{"formula": "transfer of a cyclo[CCHCHCHCH] ligand from Ti(cyclo[CCHCHCHCH])Cl₃* to the Al-terminated Al₃Ti(110) surface, leaving TiCl₃*", "xc": "harmonic transition-state theory on optB88-vdW//rev-vdW-DF2", "remark": "the same calculation in rev-vdW-DF2 missed its lab check on barriers", "log10 of the forward rate coefficient in s⁻¹ at 200 °C": 6.4, "log10 of the forward rate coefficient in s⁻¹ at 300 °C": 7.6, "log10 of the forward rate coefficient in s⁻¹ at 400 °C": 8.5, "300 °C reverse rate constant per site at unit coverages, log10(k/s⁻¹)": 11.8}
{"formula": "Be-alloyed rock-salt MgO containing 1 Be in place of Mg per 16 formula units", "case": "coherent (001) epilayer on NbN substrate, SG Cm", "xc": "r2SCAN+rVV10", "remark": "not checked against measurements", "energy of the strained cell relative to the stress-free cell [meV per formula unit]": 89.7, "average in-plane stress σ_avg (> 0 for tension) [GPa]": 12.4, "biaxial strain (positive = tensile) [%]": 5.51}